Simulation summary

ZrCp(NMe2)3 adsorbed on bare monoclinic ZrO2(-111), coverage 0.75 per nm², intact
functional: r2SCAN+rVV10
remark: not checked against measurements
E_slab+ads − E_slab − E_ads,free: -2.75 eV

HI on Ni-terminated δ-Ni2Si(100), indexed with b < a < c
functional: r2SCAN+rVV10//rev-vdW-DF2
remark: the same calculation in rev-vdW-DF2 missed its lab check
chemisorption or physisorption energy (negative if bound): -0.87 eV

HI adsorbed on Rh(111) precovered with 6.0 I per nm², 1.01 nm² cell
functional: rev-vdW-DF2
remark: this method missed its lab check on clean surfaces
chemisorption or physisorption energy (negative if bound): -0.57 eV

Pt(MeCp)Me3 adsorbed on bare monoclinic HfO2(-111), coverage 0.76 per nm², intact
functional: r2SCAN+rVV10
remark: not checked against measurements
E_slab+ads − E_slab − E_ads,free: -1.14 eV

H2S adsorbed on amorphous Si3N4 with 4.3 F and 4.3 NH per nm², coverage 0.86 per nm², intact
functional: RPA+rSE@PBEsol//r2SCAN+rVV10
remark: not checked against measurements; one small patch, and a learned potential made the glass; the surface is metastable, as it has a lower form
E_slab+ads − E_slab − E_ads,free: -0.38 eV

NEt3 adsorbed on diamond(100)-(2×1), with one H on each dimer atom, coverage 0.99 per nm², intact
functional: HSE06-D3//r2SCAN+rVV10
remark: not checked against measurements
E_slab+ads − E_slab − E_ads,free: -0.47 eV

SiF2 adsorbed on Ni/Si-terminated NiSi(111)
functional: rev-vdW-DF2
remark: this method missed its lab check; some starts fell apart, so it may be short-lived
chemisorption or physisorption energy (negative if bound): -2.09 eV
formation energy taking HF(g), SiH4(g) and H2(g) as reference states: -3.19 eV

MeSH adsorbed on α-quartz SiO2(0001) with 9.7 geminal silanols per nm², coverage 0.70 per nm², intact
functional: RPBE-D3//r2SCAN+rVV10
remark: the same calculation in r2SCAN+rVV10 missed its lab check
E_slab+ads − E_slab − E_ads,free: -0.32 eV